First-principles data

r2SCAN+rVV10 on rev-vdW-DF2 geometries run on hydroxylated m-HfO2(-111) (terminal OH: 2.3 per nm², bridging OH: 2.3 per nm²), ordered monolayer of the silanetriol C4H12O3Si (O-H* + R-Si(OH)3 → O-Si(OH)2R* + H2O, R = butyl), Γ = 2.29 molecules nm⁻², 1/cell (remark: this kind of calculation missed its lab check; such changes were mostly too negative; the silanes aren't cross-linked; protons moved, so the layer isn't quite the equation's product; includes a rearrangement of the surface) finished: ΔWF upon coating (vacuum-level offset, band bending not included) = -1.28 eV
rev-vdW-DF2 run on OH-terminated α-cristobalite SiO2(101) with 4.9 single Si-OH groups per nm², band of the Hf-O stretch of OH bonded to Hf (mixed with the bend of OH bonded to Hf; the 3rd highest in wavenumber of 3 such; 2 modes per cell) at the reacting site before the step Hf-O-H* + SiCl4 → Hf-O-SiCl3* + HCl (earlier: HfCl4 binds at O-H and loses Cl as HCl, then H2O replaces the grafted group's Cl with OH, releasing HCl (three times)), 1.6 nm² supercell finished: mean bond length ⟨r⟩ of the stretching bonds = 2.028 angstrom